First-principles data

gas-phase reaction Bi(NMe2)3 + H2O → Bi(NMe2)2(OH) + HNMe2
functional: ωB97M(2)//PBE0-D3(BJ)
remark: not checked against measurements; the barrier from the reactants' complex may be much higher
ΔH‡ (298 K), one step, relative to separated reactants: 2.1 kJ mol⁻¹

gas-phase reaction CH3C(O)OH + cyclo[CH2SiH2CH2SiH2] → CH3SiH2CH2SiH2OC(CH3)O, second reactant: a molecular model of a carbosilane ring of two Si; surface modeled: a low-k organosilicate
functional: ωB97M-V//ωB97X-D3(BJ)
remark: not checked against measurements
H(TS) − H(separated reactants) at 298 K on the singlet (S = 0) surface: 96.3 kJ mol⁻¹

gas-phase reaction AlH2(MeCp) → AlH + cyclo[C(CH3)CHCH2CHCH]
functional: ωB97M-V//PBE0-D3(BJ)
remark: this method missed its lab check on main-group barriers; a bond opens before this saddle, over an unknown barrier
ΔH‡(298 K), single step: 215.4 kJ mol⁻¹

NbF5 + HCl → NbClF4 + HF (gas-phase protonolysis)
functional: PW6B95-D3(BJ)//ωB97X-D3(BJ)
remark: the same calculation in ωB97M-V missed its lab check on activation energies
H(TS) − H(separated reactants) at 298 K on the singlet (S = 0) surface: 28.4 kJ mol⁻¹

the gas-phase reaction InCp + HF → InF + CpH
functional: ωB97M(2)//PBE0-D3(BJ)
remark: not checked against measurements; the barrier from the reactants' complex may be much higher
ΔH‡ (298 K), one step, relative to separated reactants: 31.8 kJ mol⁻¹

gas-phase reaction TeI2 + NH3 → TeI(NH2) + HI
functional: PBE0-D3(BJ)//ωB97M-V
remark: not checked against measurements; the saddle lies below the separated products; the barrier from the reactants' complex may be much higher
ΔH‡ (298 K), one step, relative to separated reactants: 62.7 kJ mol⁻¹

gas-phase reaction H2O + Si(CH3)(OSiH3)3 → CH4 + Si(OH)(OSiH3)3, second reactant: a molecular model of a methyl; surface modeled: a low-k organosilicate
functional: PBE0-D3(BJ)//ωB97X-D3(BJ)
remark: not checked against measurements
H(TS) − H(separated reactants) at 298 K on the singlet (S = 0) surface: 162.4 kJ mol⁻¹

gas-phase reaction Al(N(CH3)2)2(MeCp) → Al(cyclo[C(CH2)CHCHCHCH])(N(CH3)2) + HN(CH3)2
functional: CCSD(T)//PBE0-D3(BJ)
remark: the same calculation in ωB97M-V missed its lab check on main-group barriers; the saddle lies below the separated products
ΔH‡(298 K), single step: 142.8 kJ mol⁻¹